| formula | symmetry | theory | theoretical least direct gap [eV] |
|---|---|---|---|
| LaMoN3 | #15 | HSE06 | 3.11 |